First-principles data

A freestanding sheet of CuInP2Se6 (copper indium selenophosphate) (uniaxial strain of -1% parallel to the shortest primitive vector) was studied in DFT-PBEsol, where its hole mass (harmonic mean over directions) equals 0.493 m_e, its energy relative to the unstrained cell equals 0.577 meV/atom and its uniaxial stress, positive in tension equals -0.493 N/m.
Ga6P5As in P3m1 (shear strain of +4.5% between the [0001] and [1-100] directions) was studied in DFT (r2SCAN), where its static dielectric constant equals 11.5.
Si4CSn3 in Pm (+2.4% uniaxial strain along [100]) was studied in DFT (r2SCAN), where its computed band gap equals 0.00 eV.
Within DFT-PBEsol, Li2Sr2CTe in Pmn2_1 (uniaxially strained by -0.8% along [100]) is found to have a volume of 21.7 Å³ per atom.